Within r2SCAN+rVV10, a surface O atom (bonded to Si, and to Al of the adsorbate; 0.4 Å below the adsorbate-free surface's top heavy atom) beside the adsorbed product of the step Al-O-H* + HfCl4 → Al-O-HfCl3* + HCl (earlier: AlMe3 monomer binds at O-H and loses Me as CH4, then H2O replaces the grafted group's Me with OH, releasing CH4 (twice)) on α-cristobalite SiO2(101) with 4.9 single silanols per nm² (coverage 0.61 per nm²) (remark: the product may have lower forms) is found to have a d_O-Si of 1.59 Å and an O(surface)-Al(adsorbate) bond distance of 1.71 Å. LuRh3B2 (P6/mmm) (r2SCAN structure) was studied in PBEsol + Boltzmann transport with a constant mean free path (remark: not checked against measurements), where its orbital magnetoresistance with the field perpendicular to the current (three-axis average, field × mean free path = 100 T nm) equals 1.5 %, its orbital magnetoresistance with the field perpendicular to the current (three-axis average, field × mean free path = 1000 T nm) equals 49 %, its orbital magnetoresistance with field parallel to current (average of three axes, B times mean free path = 100 T nm) equals 0.69 % and its orbital magnetoresistance with field parallel to current (average of three axes, B times mean free path = 1000 T nm) equals 15 %. Within r2SCAN, Zr diffusion via vacancies in Zr (zirconium) (P63/mmc) (self-diffusion) is found to have a relaxation volume in the lowest-energy state of -10.0 Å^3 and a defect relaxation volume in the saddle-point configuration of -13.0 Å^3. Within HSE06 on r2SCAN geometries, a vacant As site at the Ga-core 90° Shockley partial dislocation in GaAs (gallium(III) arsenide) (F-43m) (Burgers vector 1/6⟨112⟩, line along ⟨110⟩, glide plane (111), core structure: glide set, with the double-period reconstruction, one defect per 16.0 Å of line) (remark: not checked against measurements) is found to have an equilibrium charge state q at the dislocation core for EF = E_VBM + Eg/2 of 1 e, a most stable charge state in the bulk with the Fermi level at mid-gap of 1 e, a Fermi level above the bulk VBM at which the defect in the bulk changes between charge states +3 and +1 of 0.08 eV, a Fermi level above the bulk VBM at which the defect in the bulk changes between charge states +1 and -1 of 0.80 eV and a Fermi level above the bulk VBM at which the defect in the bulk changes between charge states -1 and -3 of 1.13 eV. Within rev-vdW-DF2, the reaction SiH4* → SiH3* + H* on Mo(110) precovered with 10.7 F per nm² (1.12 nm² cell) (remark: this method missed its lab check on clean surfaces' barriers; the layer rearranges into a higher form than its reference, and a lower one may exist; an adsorbed state may be short-lived; it may split as it lands; the layer has a lower arrangement that the search missed; the top lies below the separated reactants or products) is found to have a barrier height from the adsorbed reactant to the transition state of -0.06 eV. Within r2SCAN ΔSCF on r2SCAN+rVV10 geometries, a C atom (bonded to 3 H and C; one of 4 alike) of intact adsorbed Hf(NEtMe)4 on (111)-oriented CoSi2 with a bare surface ending in the atomic planes Si, Co, Si (coverage 0.91 per nm²) (remark: not checked against measurements; the hole is probably overscreened in this small cell) is found to have a core-level C 1s binding-energy shift (relative to C bonded to 3 H and C in gaseous Hf(NEtMe)4, after adding the adsorbate-free surface's work function) of 0.60 eV and a final-state (screening) part of the C 1s shift (relative to C bonded to 3 H and C in gaseous Hf(NEtMe)4, after adding the adsorbate-free surface's work function) of -1.42 eV. Within r2SCAN, an O atom (bonded to 1 In and 2 Zn; to 1 In and 3 Zn without the defect; 1.77 Å from the defect) at an O vacancy holding two H (charge +2; as one H on metal and a hydroxyl; the missing O was bonded to 3 In and 1 Ga; nearest metals In at 2.1 Å, In at 2.2 Å, Ga at 2.3 Å, In at 2.4 Å and Ga at 3.4 Å) in am-InGaZnO4 (remark: such values missed their lab check; a learned potential made the glass) is found to have a ¹⁷O QCC (C_Q) of 3.89 MHz and a quadrupole asymmetry parameter η of 0.37. A surface Zr atom (bonded to 6 O, and to N of the adsorbate; 1.5 Å below the adsorbate-free surface's top heavy atom; one of 2 alike) beside the adsorbed product of the step O-Zr(C5H5)(NMe2)2* + O3 → O-Zr(NMe2)2(C5H5O3)* (earlier: ZrCp(NMe2)3 binds at O-H and loses NMe2 as HNMe2) on ZrO2(-111) (monoclinic, hydroxylated, bridging OH at 4.5 nm⁻²) (coverage 0.75 per nm²) was studied in HSE06 ΔSCF on r2SCAN+rVV10 geometries (remark: its lab check passed, but had no case like this; its calibration, in a metal, may not carry over; the product may have lower forms; less sure for a transition metal in a compound), where its BE(Zr 3d5/2) relative to E_vac of the surface prior to adsorption (single-line experimental calibration) equals 186.04 eV.